r2SCAN+D3(BJ) predicts that PdHF<sub>6</sub> (C2/m, No. 12) ((001) plane strained biaxially by -0.75%) has a distance from Pd to its farthest first-shell neighbor of 1.938 Å and a lattice strain perpendicular to the (001) planes of 0.239 %.
PET-OMat-S (machine-learned potential) predicts that Nb<sub>2</sub>W<sub>3</sub>Sn (Cmmm, No. 65) has a V/N of 17.5 Å³/atom.
DFT-PBEsol gives Pu2InGa (P4/mmm) an electronic density of states near the Fermi level (within about 0.4 eV) of 2.054 states/eV per atom, a polycrystalline shear modulus in the Voigt-Reuss-Hill approximation of 38.55 GPa, an E<sub>VRH</sub> of 97.18 GPa, a single-crystal elastic constant C11 of 98.85 GPa, a single-crystal elastic constant C12 of 33.24 GPa and a single-crystal elastic constant C13 of 57.67 GPa.
DFT-HSE06 predicts that TaNb2W4Ru (R-3m) has an electronic density of states near the Fermi level (within about 0.2 eV) of 0.375 states/eV per atom, a polycrystalline shear modulus in the Voigt-Reuss-Hill approximation of 126.1 GPa, an E<sub>VRH</sub> of 328.2 GPa, a single-crystal elastic constant C11 of 433.9 GPa, a single-crystal elastic constant C12 of 190.6 GPa and a single-crystal elastic constant C13 of 194.5 GPa.
vdW-DF-C09 gives ZrNiSi (P-62m, No. 189) (remark: doubtful: it includes the strain energy of another functional's geometry) a ΔH<sub>f</sub> of -0.90 eV/atom.
DFT-PBEsol predicts that Ge<sub>4</sub>Sn<sub>3</sub>Se<sub>2</sub>Te<sub>5</sub> (R3m, No. 160) has a ΔH<sub>f</sub> of -0.20 eV/atom.
r2SCAN+D3(BJ) predicts that ordered InSbS<sub>1.5</sub>Te<sub>1.5</sub> (P2/m, No. 10) has an electronic density of states near the Fermi level (within about 0.2 eV) of 0.217 states/eV per atom.
MACE-MPA-0 (machine-learned potential) predicts that Fe<sub>3</sub>GaN (Cmcm, No. 63) has a V/N of 10.7 Å³/atom.
mBEEF predicts that carbon diselenide (Pa-3, No. 205) (remark: doubtful: it includes the strain energy of another functional's geometry) has a ΔH<sub>f</sub> of 0.68 eV/atom.
GW (G0W0@HSE06) predicts that ordered In<sub>0.4</sub>Ga<sub>0.6</sub>As (Imm2, No. 44) has a calculated minimum direct band gap of 1.010 eV. Experimentally, In0.4Ga0.6As (alloy, F-43m) has a band gap of 0.9 eV (polycrystal, direct, n-type, extrapolated to 0 K, optical absorption).
TPSS predicts that NbVRu<sub>3</sub>Si<sub>2</sub> (R3m, No. 160) has an electronic density of states near the Fermi level (within about 0.2 eV) of 0.090 states/eV per atom.
DFT-r2SCAN predicts that Cu<sub>2</sub>HgSiTe<sub>3</sub>S (Pc, No. 7) has a calculated band gap of 0.50 eV.
WC gives ordered Sc<sub>0.75</sub>Al<sub>0.25</sub>N (P2/m, No. 10) a calculated band gap of 0.19 eV.
rev-vdW-DF2 gives C<sub>13</sub>H<sub>16</sub>Ru (P-1, No. 2) (remark: doubtful: the cell isn't fully relaxed) a calculated minimum direct band gap of 3.208 eV.
DFT-PBEsol gives Ti<sub>2</sub>FeAuCo<sub>2</sub>Al<sub>2</sub> (P-4m2, No. 115) ((001) plane strained biaxially by -0.75%) a lattice strain perpendicular to the (001) planes of 0.862 %.
DFT-HSE06 predicts that Nb<sub>3</sub>Mo<sub>13</sub> (Amm2, No. 38) (remark: doubtful: it includes the strain energy of another functional's geometry) has a ΔH<sub>f</sub> of -0.07 eV/atom.